DFT results

Within transition-state theory on optB88-vdW//r²SCAN+rVV10, the reaction [C2H5S]* + Ru(tmm)(CO)3 → [C2H5S]Ru(tmm)(CO)2* + CO (Ru(tmm)(CO)3 = tricarbonyl(trimethylenemethane)ruthenium) at a full inhibitor layer of diethyl disulfide (bound by Et2S2 → 2 C2H5S*; 2.5 per nm²) on clean (0001) facet of Ru (1.57 nm² cell, gas at 10 Pa) (remark: not checked against measurements; from a constrained structure, not a true saddle; with estimated vibrations) is found to have a log10 of the first-order rate constant for reaction of the adsorbed species, in s⁻¹, at 250 °C of -17.1.